First-principles data

formula & space group & theory & RMS Fermi velocity vF,rms [10⁵ m/s] & plasma frequency for light polarized along a [eV] & plasma frequency ωp along b [eV] & plasma frequency ωp along c [eV] \\
\hline
SnTaS3 (tin tantalum sulfide) & Pnma, orthorhombic & DFT-r2SCAN & 3.27 & 0.81 & 3.54 & 1.11 \\